Calculations on TiBi2FeO6 (R-3) with LDA+U yield a net spin moment of 0.40 μB/atom.
With rMGGAC, we obtain for Be₂Cl₃I (Cm) a theoretical energy band gap of 6.66 eV.
With optB88-vdW, we obtain for W₂Ru₅Ir (Amm2) an average volume per atom of 14.4 Å³/atom.
With HSE06, we obtain for Pb2CdSnTe4 (R-3m) an average volume per atom of 32.2 Å³/atom.
With HSE06, we obtain for Mg₄ZnSeTe₄ (Cm) (+0.75% (001) biaxial strain) an average volume per atom of 31.4 Å³/atom.
With r²SCAN, we obtain for Zr₇Mn₂ (C2/m) (in the Ti₇Mn₂ lattice) a mean nearest-neighbor separation of 2.575 Å and a Zr-site bond distance averaged over the first neighbor shell of 2.875 Å.
With HSE06+BSE, we obtain for YbBr₂ (Pnnm) a n_BSE(589 nm) of 1.987.
Calculations on Cu3In2Sn3 (R-3m) with HSE06 (remark: doubtful: it relaxed to a cell whose proportions differ from the given one's by over 8%; without LO-TO splitting) yield a top zone-centre optical mode of 218 cm⁻¹.